Compound  Symmetry  Case  Theory  Result
LiBiCl4  #12  -  PBE+D4  ΔE_f -1.37 eV atom⁻¹
SiGe  R3m  +2.4% biaxial strain in the (0001) plane  PBEsol  strain component in the direction normal to (0001) -0.963 %
MnPtNi6  #123  -  LAK  net magnetic moment μ 1.10 Bohr magnetons per atom
Sr2HfNbO6  P4/mmm  -  PBE  density of states within about 0.2 eV of the Fermi energy 0.234 states/eV per atom